Simulation summary

| crystal | symmetry | system | method | result |
|---|---|---|---|---|
| delafossite AgAlO$_{2}$ | R-3m, #166 | tantalum on the silver site, 1 in 7 | HISS | theoretical HOMO-LUMO energy gap ΔE$_{HL}$ 1.306 eV; net spin magnetization integrated over the cell 2 Bohr magnetons |
| CdPbSn$_{2}$Te$_{4}$ | P2/m, #10 | neutral lead monovacancy, 32-atom cell | DFT (PBEsol) | theoretical HOMO-LUMO energy gap ΔE$_{HL}$ 0.000 eV |
| ordered NbAs$_{0.25}$P$_{0.75}$ | Pm, #6 | neutral niobium monovacancy (site 6 of 8), 32-atom cell | DFT (PBEsol) | theoretical HOMO-LUMO energy gap ΔE$_{HL}$ 0.000 eV |
| CNaNpO$_{5}$ | Pmn2$_{1}$, #31 | - | r²SCANh | theoretical HOMO-LUMO energy gap ΔE$_{HL}$ 3.249 eV; max. atomic spin moment m$_{s}$ 2.156 Bohr magnetons |